Within rev-vdW-DF2, a 2D sheet of copper molybdenum chloride Cu2MoCl6 (R-3) (2 ML) is found to have a cleavage energy E_cl of 0.28 J/m^2.

Within r2SCAN+SOC, Ti9Ta2Pd16 intermetallic (Fmm2) (dopants on mutually distant sites) is found to have an average DOS within approximately ±0.4 eV of the Fermi level of 0.749 states/eV per atom.

The (10-10) surface of AuIn (P63/mmc) (3.7 Å film) was studied in HISS+SOC, where its electron work function equals 4.17 eV.

Within r2SCAN+D3(BJ)-ATM+SOC, the (100) surface of NbAsO5 (P4/n) (13.2 Å film) is found to have a calculated band gap E_g of 3.01 eV.

the AlGaNP (11-20) surface (P3m1) (slab thickness = 5.2 Å) was studied in WC, where its electron affinity χ equals 4.25 eV.

Within optPBE-vdW, neutral Ca_Zn in CaLaZn intermetallic (I4mm) (27-atom supercell) is found to have an average DOS within approximately ±0.4 eV of the Fermi level of 1.113 states/eV per atom.

Within DFT (r2SCAN), neutral V_Te (site 1 of 3) in yttrium indium telluride Y6InTe5 (C2/m) (36-atom supercell) is found to have an avg. 1NN radial relaxation around the defect (+ outward, − inward) of -0.082 angstrom and a maximum host-atom displacement of 0.114 angstrom.

Neutral V_O (next to 2 Ta) in 1:2 ordered perovskite Ta2CoBa3O9 (30-atom host supercell, chemical potentials taken from the elemental phases) was studied in DFT-PBEsol, where its E_form equals 5.75 eV.

ZrS2IBr (P-1) was studied in HSE06+D3, where its calculated band gap E_g equals 2.24 eV.

Neutral N_i in nickel gallium germanide Ni4Ga3Ge (R3) (32-atom supercell) was studied in r2SCAN+SOC, where its average DOS within approximately ±0.4 eV of the Fermi level equals 0.313 states/eV per atom.

Nb substituting for Ta in Ta2Pt (I4/mcm) (1 in 16) was studied in DFT (r2SCAN), where its ΔE_sub equals 0.02 eV.

Within PET-MAD-S 1.6 (machine-learned potential), neutral Ta_Nb in tantalum niobium antimonide Ta2NbSb (P42/mmc) (32-atom host supercell, chemical potentials taken from the elemental phases) is found to have an E_form of 0.24 eV.

Within hybrid DFT (HSE06), Zr8Ni2AlGa intermetallic (P422) is found to have a calculated band gap E_g of 0.00 eV.

Within MACE-MPA-0 (machine-learned potential), neutral V_Ru (8-fold site) in Sc4Ru3Ga intermetallic (R-3m) (32-atom host supercell, chemical potentials taken from the elemental phases) is found to have an E_form of 1.39 eV.

Within DFT-PBEsol, a (1 1 0)-oriented surface of lead tin sulfide Pb2SnS3 (Pmmn) (slab thickness = 11.7 Å) is found to have a surface energy γ of 0.29 J/m^2.

A (10-10)-oriented surface of PtNi3 intermetallic (R-3m) (slab thickness = 6.8 Å) was studied in r2SCAN+rVV10 (remark: doubtful: it includes the strain energy of another functional's geometry), where its surface energy γ equals 2.41 J/m^2.

Within DFT-PBEsol, neutral Al_V in titanium vanadium aluminum carbide Ti5VAlC3 (R3m) (40-atom supercell) is found to have an average DOS within approximately ±0.4 eV of the Fermi level of 0.523 states/eV per atom and a spin polarisation near the Fermi level of -0.30 %.

Within hybrid DFT (HSE06), a (0 0 1)-oriented surface of Co2Pt2Cu3 intermetallic (C2/m) (slab thickness = 11.9 Å) (remark: doubtful: it includes the strain energy of another functional's geometry) is found to have a surface energy γ of 1.62 J/m^2.

TiSnO4 (I41md) was studied in evGW0@PBEsol, where its calculated band gap E_g equals 4.03 eV.

Within MS-B86bl, the scandium tin nitride Sc2SnN (P63/mmc) (remark: doubtful: it includes the strain energy of another functional's geometry) is found to have a formation energy per atom of -1.26 eV atom⁻¹.

Neutral V_La in LaRhSn3 intermetallic (I4mm) (25-atom host supercell, chemical potentials taken from the elemental phases) was studied in PET-OMAD-S (machine-learned potential), where its E_form equals 3.25 eV.

Within PET-OMAD-S (machine-learned potential), W_Zr in C15 Cr2Zr (sublattice concentration 1/8) is found to have a ΔE_sub of 0.36 eV.

Within DFT (LDA), Hf substituting for Y in MgYRh (P31m) (1 in 9) is found to have an average DOS within approximately ±0.4 eV of the Fermi level of 0.579 states/eV per atom.

Te_As in SnCdGePAs (P1) (sublattice concentration 1/7) was studied in optPBE-vdW (remark: doubtful: it includes the strain energy of another functional's geometry), where its ΔE_sub equals 0.08 eV.